First-principles data

With HSE06 ΔSCF on r2SCAN geometries, we obtain for an In atom (neighbours O at 2.11, 2.23, 2.24, 2.25 and 2.62 Å; H at 1.73 Å; nearest metal Ga at 3.12 Å; 1.73 Å from the defect) at interstitial H (charge -1; as H on metal; nearest metals In at 1.7 Å, Ga at 2.6 Å, Zn at 2.7 Å, Ga at 2.8 Å and Zn at 3.1 Å) in a-InGaZnO (In:Ga:Zn = 2:1:3) (remark: not checked against measurements; a learned potential made the glass; usually not the lowest form at this charge; includes a lasting rearrangement of the glass; without the cell's charged background, about 0.2 eV higher per unit of positive charge) an EB(In 3d) − ⟨EB(In 3d, defect-free film)⟩ of -0.09 eV.
With r2SCAN ΔSCF, we obtain for Si on Al's site next to interstitial O in alpha-Al2O3 [R-3c] (charge +1, atom: Si with 6 O at 1.65 to 1.89 Å, part of the defect) (remark: such values missed their lab check; the frozen core may make Si's shifts 10 to 20% too large) a Si 2p binding energy minus that of silicon substituting for aluminum in charge state +1 of -0.39 eV, a Si 2p initial-state CLS vs. Si_Al (q = +1) of -0.42 eV and a Si 2p XPS shift due to final-state effects (referenced to silicon substituting for aluminum in the +1 charge state) of 0.03 eV.
Calculations on the gas-phase reaction Sb(OEt)3 + H2O → Sb(OH)(OEt)2 + EtOH with PBE0-D3(BJ) (remark: not checked against measurements) yield a ΔrH(298 K) of 1.3 kJ mol⁻¹ and an entropy of reaction, ΔS_rxn (T = 298 K, P = 1 bar) of 25 J/(mol K).
Calculations on the reaction Cu(CH3COO)* → Cu(CH3COO)(g) at the added Cu atom (originally bonded to 3 Cu) on Cu(111) surface with an adatom (simulation cell with a 1.37 nm² cross-section parallel to the surface) with rev-vdW-DF2//r2SCAN+rVV10 (remark: not checked against measurements) yield an energy change on desorption of the etch product of 2.87 eV.
Calculations on the gas-phase oxidative addition WCp2 + CH3OH → WH(CH3O)Cp2 with ωB97X-D3(BJ) yield a product O-H distance for the bond that was broken of 2.48 Å, a Mayer bond index for the cleaved O-H bond in the product of 0.00, a distance between the newly bonded W and O atoms in the product of 2.03 Å, a W-O Mayer BO (bond formed, product) of 0.84, a distance between the newly bonded W and H atoms in the product of 1.69 Å and a W-H Mayer BO (bond formed, product) of 0.90.
Calculations on the gas-phase dissociative electron attachment e⁻ + MoCp(CO)3 → Mo(CO)3 + Cp⁻ with PBE0-D3(BJ)//ωB97X-D3(BJ) (remark: not checked against measurements) yield a thermochemical onset at 0 K of 2.09 eV.
With r2SCAN+rVV10, we obtain for wurtzite AlN alloyed with Sr and Hf at 25% and 25% of the cation sites, respectively (cell and ions relaxed to zero stress, single Al₂₄Sr₁₂Hf₁₂N₄₈ SQS cell) a volume/cation of 27.13 Å3, a c/a lattice parameter ratio of 1.524 and an average internal cell parameter u, in units of c of 0.3964.
Calculations on fcc Rh symmetric tilt Σ5 (210)/[001] GB with Mo solute (optimal segregation site, A = 0.81 nm² per solute atom) with DFT-r2SCAN yield a shortest Mo–Rh interatomic distance involving the solute of 2.33 Å, a QTAIM charge of the Mo solute of 1.07 e and a Voronoi volume VV of solute Mo of 14.0 Å3.